Simulation summary

Formula  System  Theory  Remark  ΔE‡ relative to the separated reactants [eV]  Energy barrier with respect to the adsorbed state [eV]  ΔE‡ shift of the TS level by the inhibitor (inhibited − uninhibited, best site on each) [eV]  ΔEr for forming the adsorbed products from the non-interacting reactants [eV]
amorphous SiO2 with 4.1 OH per nm²  reaction O-H* + Ru(C6H6)(chd) → O-Ru(C6H6)(chd·H)* (Ru(C6H6)(chd) = (benzene)(1,3-cyclohexadiene)ruthenium) at a full inhibitor layer of (dimethylamino)trimethylsilane (bound by SiMe3(NMe2) + H* → SiC3H9* + C2H7N; 2.8 per nm²), 1.45 nm² cell  r2SCAN+rVV10  not checked against measurements; a spectator ligand has slipped on or left its metal; one patch of a glass that a learned potential made; the slab has a lower form  2.89  3.53  3.22  2.35